DFT results

a-SiO2 with an areal Si-CH3 density of 4.1 per nm², one impact of a neutral 25 eV Ar atom, incidence angle 0° from the normal, aiming point displaced 0.1 Å from the centre of the widest gap between the outermost atoms, closest approach of the incident line 1.83 Å to O 1.7 Å down and 1.53 Å to O 2.5 Å down from the top, substrate temperature 0 K, at the moment of largest force on the projectile by PBEsol on r2SCAN geometries (remark: not checked against measurements; one trajectory, not a mean; a learned potential made the glass) -> potential energy relative to the slab at rest and the projectile at infinity 11.24 eV
(100)-oriented silicon with 13.5 × 10¹⁴ chlorine atoms/cm² added to its bare p(2×2) asymmetric-dimer surface, one impact of a neutral 25 eV Ar atom, normal incidence, impact line 1.76 Å from a Cl atom 2.7 Å below the top and 1.50 Å from a Si atom 7.7 Å below the top, slab at 0 K, at peak force on the projectile by r2SCAN (remark: not checked against measurements; one trajectory, not a mean) -> potential energy relative to the slab at rest and the projectile at infinity 13.87 eV
rearranged amorphous Si3N4 with NH2 and NH groups, one impact of a neutral 25 eV H atom, incident along the normal, aimed at a point 0.1 Å from the highest Si atom, on a line that passes 0.60 Å from H 0.7 Å above the top and 0.66 Å from N at the top, slab at 0 K, at the moment of the greatest force on the projectile by RPBE on r2SCAN geometries (remark: not checked against measurements; one trajectory, not a mean; a learned potential made the glass) -> potential energy relative to the slab at rest and the projectile at infinity 18.93 eV
fluorinated monoclinic HfO2(-111) surface with 18.3 F atoms per nm², one impact of a neutral 25 eV Ar atom, incident along the normal, on a line that passes 1.88 Å from F 1.8 Å above the top and 1.18 Å from F 1.2 Å above the top, slab at 0 K, at the moment of the greatest force on the projectile by RPBE on r2SCAN geometries (remark: not checked against measurements; one trajectory, not a mean) -> potential energy relative to the slab at rest and the projectile at infinity 8.27 eV